Calculated properties

- Co(iPr-amd)2 adsorbed on Si-terminated CoSi2(111) precovered with 0.7 iPr-amd per nm², 1.49 nm² cell, iPr-amd: N,N'-diisopropylacetamidinate: rev-vdW-DF2 shortest bond from adsorbate Co to surface Co 2.34 Å, shortest bond from adsorbate Co to surface Si 2.42 Å, shortest bond from adsorbate N to surface Si 1.83 Å, longest C-C bond length within the adsorbate 1.54 Å, longest C-N bond length within the adsorbate 1.51 Å, longest Co-N bond length within the adsorbate 2.11 Å